{"formula": "α-cristobalite SiO2(101) with OSiMe3 and OH coverages of 2.4 and 2.4 nm⁻²", "case": "C atom (in a molecule with no bond to the surface; bonded to 2 H, C and Si) of intact adsorbed (3-aminopropyl)triethoxysilane, θ = 0.61 nm⁻²", "xc": "HSE06 ΔSCF on r2SCAN+rVV10 geometries", "remark": "not checked against measurements; one of several forms of this termination", "core-level C 1s binding-energy shift (relative to C bonded to 2 H, C and Si in gaseous APTES) [eV]": -0.45}
{"formula": "formation of AlI2* and I* from AlI3* on the Al/Co-terminated CoAl(110) slab with CO preadsorbed at a surface density of 6.6 nm⁻²", "case": "surface cell area 0.91 nm²", "xc": "rev-vdW-DF2", "remark": "the saddle has no imaginary mode on a rigid slab; the layer rearranges into a higher form than its reference, and a lower one may exist", "d(Al–I) at the transition state for the bond being cleaved [Å]": 3.38, "net adsorbate charge at the transition state from Bader analysis [e]": 0.46, "zero-point energy correction to the forward activation energy [eV]": -0.01}
{"formula": "the aqueous conversion of [Zr(C6H5O7)(OH)2(H2O)2]⁻ (capped octahedral, singlet, ligand bound by 1 alcohol O and 2 carboxyl O, protonated at carboxyl O) to [Zr(C6H5O7)(OH)2(H2O)]⁻ (octahedral, singlet, ligand bound by 1 alcohol O and 2 carboxyl O, protonated at carboxyl O)", "case": "balanced by liquid water; ligand, in any protonation state: citrate", "xc": "ωB97M-V/SMD//B3LYP-D4 with no outer waters", "remark": "not checked against measurements", "standard Gibbs energy change at 25 °C [kJ mol⁻¹]": -5.6}
{"formula": "rock-salt magnesium oxide", "case": "N_{O}-F_{O}, charge +1, spin 1/2, about C2 symmetry, nucleus: N with 6 Mg at 2.10 to 2.17 Å, part of the defect and with the most spin", "xc": "PBEsol on HSE06 geometries", "isotropic part of the nitrogen-14 hyperfine tensor [MHz]": 11.5, "¹⁴N anisotropic hyperfine constant b (A∥ = a + 2b) [MHz]": 31.1, "¹⁴N quadrupole coupling constant e²qQ/h [MHz]": 6.00, "site spin magnetisation (Voronoi-cell integration) [electrons]": 0.690}
{"formula": "Ir", "sg": "Fm-3m", "case": "solute Mo on the (111) surface, unreconstructed, with the B step (close-packed, with a triangular microfacet), on the vicinal (332) surface with terraces 12.5 Å wide, one Mo per 8.1 Å of step, relative to Mo in place of a top-layer Ir atom in the terrace's middle", "xc": "r2SCAN+rVV10 on rescaled PBEsol geometries", "remark": "not checked against measurements", "site energy for substitution of a step-edge Ir atom [eV]": -0.07, "site energy for substitution of a top-layer Ir atom at the foot of the step [eV]": -0.35, "site energy E_site as an adatom attached to the step edge (bulk reference for the extra host Ir atom) [eV]": 0.85, "energy of the terrace adatom site, with the extra Ir atom at its bulk chemical potential [eV]": 1.77}
{"formula": "trinickel aluminide", "sg": "Pm-3m", "case": "one P atom captured by the Al monovacancy, P adjacent to 12 Ni", "xc": "r2SCAN", "remark": "not checked against measurements; run without spin, though r2SCAN would give the crystal moments", "ZPE-uncorrected E_bind(P_i–vacancy) with attraction taken as positive [eV]": 3.76, "Eb of interstitial P to the vacancy (with ZPE, Eb > 0 for attraction) [eV]": 3.82}
{"formula": "H-terminated Si(100)-(2×1) (one H per dimer atom)", "case": "band of the symmetric C-H stretch of CH3 bonded to O (one mode per cell) at the reacting site after the step Si-H* + Hf(MeCp)2Me(OMe) → Si-Hf(MeCp)2(OMe)* + CH4, cell area 1.2 nm²", "xc": "r2SCAN+rVV10", "remark": "the product may have lower forms", "average length of the stretching bonds [Å]": 1.099, "bond-projected interatomic force constant in Cartesian coordinates [eV/Å²]": 28.0}
{"formula": "reactant complex of the gas-phase protolysis ScCp3 + N2H4 → Sc(NH2NH)Cp2 + CpH", "case": "calculated as a singlet", "xc": "PBE0-D3(BJ)//ωB97X-D3(BJ)", "remark": "not checked against measurements", "ΔH(298 K) relative to separated reactants [kJ mol⁻¹]": -70.2}
{"formula": "Ir self-diffusion along the coincidence interface of Ir(111) with bcc Ta(110)", "case": "6:5 interface supercell, azimuthal rotation 19.5°, misfit strain of 0.8% and -1.3% taken up by Ta", "xc": "PBEsol", "remark": "the same calculation in r2SCAN missed its lab check; an idealized interface; metastable, as the host can rebuild around the defect; the defect probably lies lower away from the interface; may depend on the cell's width", "Ir self-interstitial migration energy along [-101] [eV]": 4.42, "Ir self-interstitial migration energy along [1-21] [eV]": 4.42}
{"formula": "In-Ga-Zn oxide (amorphous, 2:3:1 metal atomic ratio)", "case": "Ga atom (bonded to 4 O; 3.37 Å from the defect) at interstitial H (charge -1; as a hydroxyl; nearest metals Zn at 2.4 Å, Zn at 2.5 Å, In at 2.6 Å, Ga at 2.9 Å and Ga at 3.3 Å)", "xc": "HSE06 on r2SCAN geometries", "remark": "such values missed their lab check; a learned potential made the glass; metals trap two of the electrons, and in HSE06 such forms are almost never as stable as charge +1; includes a lasting rearrangement of the glass", "C_Q(⁷¹Ga) [MHz]": 24.0}
{"formula": "individual gold atom adsorbed on the (100) surface of copper under an equibiaxial compressive strain of 3%", "xc": "r2SCAN+rVV10", "remark": "not checked against measurements", "Ed (hopping, easiest direction) [eV]": 0.542, "surface exchange barrier [eV]": 1.099}
{"formula": "α-alumina", "case": "C_{O} defect, M_tot = 0 μ_B at q = +2, M_tot = 1 μ_B at q = +1", "xc": "r2SCAN + one-dimensional multiphonon theory with HSE06 coupling", "remark": "it has rearranged away from the named sites; a lower electronic state was found; one charge is never the lowest (negative U); from an extrapolated curve; other routes probably dominate; such values missed their lab check badly, and real capture can be far faster", "direct non-radiative multiphonon capture cross-section for electrons at 300 K, defect initially in charge state +2 [cm²]": 5.1e-17}
{"formula": "bilayer of GaSe-type GaInSe2 (Se-Ga-In-Se from the bottom) on SnSe2 in AbC BccB stacking", "case": "sites labeled bottom to top, uppercase for anions and lowercase for cations, strained to the same lattice parameter", "xc": "optB86b-vdW", "remark": "not checked against measurements", "valence band edge Ev relative to the vacuum above the top surface [eV]": -6.068, "E_CBM − E_vac (top side) [eV]": -5.590}
{"formula": "In-Ga-Zn oxide (amorphous, 5:1:3 metal atomic ratio)", "case": "hydroxyl's H at interstitial H (charge +1)", "xc": "r2SCAN", "remark": "such values missed their lab check, which had only other elements; a learned potential made the glass; some sites aren't minima in HSE06; some sites include a lasting rearrangement of the glass", "²H nuclear quadrupole coupling constant C_Q (mean absolute value, 25 sites) [MHz]": 0.220, "²H C_Q magnitude (min. of 25 sites) [MHz]": 0.112, "²H nuclear quadrupole coupling constant C_Q (absolute value, maximum over 25 sites) [MHz]": 0.301, "²H NQCC (C_Q) magnitude scatter (1σ, N = 25 sites) [MHz]": 0.047, "absolute ²H quadrupole coupling constant C_Q, averaged over the 8 sites where the attached O is coordinated by 2 In and 1 Zn [MHz]": 0.241, "mean ²H abs(C_Q), 7 sites whose O is bonded to 3 In [MHz]": 0.204}
{"formula": "CuCl surface with (110) orientation", "case": "ligand transfer Cl* + HCOOH → HCOO* + HCl, which hands HCOO to a top Cu atom (originally bonded to 3 Cl), 1.60 nm² surface cell", "xc": "HSE06-D3(BJ)//r2SCAN+rVV10", "remark": "not checked against measurements; the whole slab distorted, so it may not be the real surface", "adsorption energy E_ads prior to reaction, with negative values for exothermic adsorption [eV]": -0.49, "E_rxn, isolated reactants to isolated products [eV]": 0.85, "final-state energy before desorption, relative to the separated reactants [eV]": 0.56, "product desorption energy [eV]": 0.30}
{"formula": "single added Zn atom in borophosphosilicate glass of composition B:P:Si = 3:2:14", "case": "averaged over the lowest-energy site in each cell", "xc": "r2SCAN+rVV10 on r2SCAN geometries", "remark": "not checked against measurements; the glass is a bond-switching model", "(+/2+) double donor level above the valence band [eV]": 2.46, "(0/+) donor level above the valence band [eV]": 2.68}
{"formula": "the reaction SiH2Cl2* → SiH2Cl* + Cl* on Si-terminated CoSi2(111) precovered with 3.6 CO per nm²", "case": "1.12 nm² cell", "xc": "optB88-vdW//rev-vdW-DF2", "remark": "the same calculation in rev-vdW-DF2 missed its lab check on clean surfaces' barriers", "energy barrier for the surface reaction from the adsorbed initial state [eV]": 0.90, "reverse Ea relative to isolated adsorbed products [eV]": 1.15, "transition-state energy referenced to the vapor-phase reactant [eV]": 0.32, "transition-state destabilisation relative to the clean surface, both energies referenced to the gas (positive = less stable) [eV]": -0.11}
{"formula": "dissociation of adsorbed Si2H6 into adsorbed SiH3SiH2 and H on the Cl-covered, Si-terminated TaSi2(10-12) surface (9.2 Cl nm⁻²)", "case": "surface cell area 1.53 nm²", "xc": "optB88-vdW//rev-vdW-DF2", "remark": "the same calculation in rev-vdW-DF2 missed its lab check on clean surfaces' barriers; the layer has a lower arrangement that the search missed; the surface itself rearranges; counts from the reactant's rearranged layer; the top may be too high, as its layer is in a higher form than the reactant's; may include a further rebuilding of the surface; the layer is metastable; no saddle was found on the path; it binds differently on the clean surface; the clean surface's value is doubtful", "shift in the gas-referenced energy maximum of the proposed path relative to the clean surface [eV]": 2.44}
{"formula": "ditungsten carbide", "sg": "P-31m", "case": "N_{i} defect, N in another low-energy site, 6×W + 1×C coordination, host C moved off the lattice sites, 2.02 Å away from the nearest ideal W site", "xc": "r2SCAN+rVV10 on rescaled r2SCAN geometries", "remark": "not checked against measurements; the lowest interstitial has a host atom off its site, which may take a high barrier to reach", "relative energy above the r2SCAN lowest-energy site, where N has 6 W nearest neighbors and host C atoms are relaxed off their lattice sites, no ZPE [eV]": 0.04}
{"formula": "In-Ga-Zn oxide (amorphous, 2:1:2 metal atomic ratio)", "case": "O atom (bonded to 1 In and 2 Zn; 3.58 Å from the defect) at an O vacancy holding one H (charge +1; as H on metal; the missing O was bonded to 2 In and 1 Zn; nearest metals In at 2.1 Å, Zn at 2.5 Å, Zn at 2.6 Å, In at 2.7 Å and Zn at 3.2 Å)", "xc": "r2SCAN", "remark": "such values missed their lab check; a learned potential made the glass", "C_Q(¹⁷O) [MHz]": -4.38, "electric field gradient asymmetry parameter": 0.88}
{"formula": "H/Ge(110) at a coverage of one H on every top-layer Ge atom", "case": "etch step (*Ge)(*GeH)Ge(OH)2 + H2O(g) + H2O(g) → (*GeH)Ge(OH)3 + *GeH + H2O(g) (H2O breaking the Ge-Ge back bond, with a second H2O as the proton's relay; once the site has reacted with 1 H2O), 1.36 nm² surface cell", "xc": "r2SCAN+rVV10", "remark": "its k-points omit Γ, so the gap may be too wide", "energy of the highest occupied state of the initial slab, referenced to vacuum [eV]": -5.01, "E_LUMO − E_vac of the slab before reaction [eV]": -2.98, "top of the slab's occupied states relative to vacuum at the end of the step, with any evolved gas removed [eV]": -5.19, "lowest unoccupied eigenvalue of the reacted slab, referenced to the vacuum level, with no gas-phase products present [eV]": -3.06}
{"formula": "Si-doped AlP (F-43m, 3.8×10²⁰ cm⁻³, 1.56% of Al sites substituted)", "case": "periodic charge-neutral doping, pristine r2SCAN lattice constants, SOC not included", "xc": "TASK on r2SCAN geometries", "remark": "not checked against measurements", "number of free electrons per dopant atom": 1}
{"formula": "tungsten diselenide", "case": "Se recoil, 2H polytype, bonded to 3 W, 150-atom cell at 0 K, r2SCAN+rVV10 lattice, recoil about 3° off [0001] and 47° from a bonded neighbour, impact parameter 0.2 Å to the Se atom 3.3 Å ahead", "xc": "r2SCAN molecular dynamics", "peak kinetic energy of any non-PKA atom (6.91 eV recoil) [eV]": 1.1, "peak kinetic energy of any non-PKA atom (11.9 eV recoil) [eV]": 1.8, "peak kinetic energy of any non-PKA atom (20.6 eV recoil) [eV]": 3.4, "peak kinetic energy of any non-PKA atom (24.8 eV recoil) [eV]": 5.6, "peak kinetic energy of any non-PKA atom (29.7 eV recoil) [eV]": 9.7, "peak kinetic energy of any non-PKA atom (35.7 eV recoil) [eV]": 15.4}
{"formula": "acid dissociation [Au(HSO4)(OH)(H2O)2]⁺ ⇌ [Au(SO4)(OH)(H2O)2] + H⁺ in water", "case": "ligand, in any protonation state: sulfate", "xc": "DLPNO-CCSD(T)/CBS//B3LYP-D4 plus ωB97M-V/SMD solvation with no outer waters and a literature proton hydration energy", "remark": "the same calculation in ωB97M-V/SMD missed its lab check; the method's mean absolute error on like measurements is 4.4 log units", "acidity constant pK_a at 25 °C": -9.6}